DFT results

gas-phase SnCl3⁺ production via e⁻ + SnCl3(NSi2H6) → SnCl3⁺ + NSi2H6 + 2e⁻ / r2SCAN-D4//ωB97X-D3(BJ) (remark: not checked against measurements) / Eth (thermochemical, 0 K): 11.77 eV
gaseous O2, name: oxygen / CCSD(T)//ωB97X-D3(BJ) (remark: not checked against measurements) / IE_v: 12.27 eV / negative-ion vertical detachment energy: 0.75 eV
an O vacancy near the interface of SiO2 on Si(110), 0.6 Å into the amorphous SiO2 from interface 2, at a site bonded to 2 Si / TASK (remark: one site in one model; one charge is only metastable; not converged with the cell's size; the same calculation in HSE06 missed its lab check) / ε(+2/+1) − E_VBM, Si: -0.32 eV / ε(+2/0) − E_VBM, Si: -1.56 eV
gaseous Nb(O)H, name: hydridooxoniobium / r2SCAN-D4//ωB97X-D3(BJ) (remark: not checked against measurements) / IE_v: 7.74 eV / first adiabatic ionization energy: 7.69 eV / EA (vertical): 0.88 eV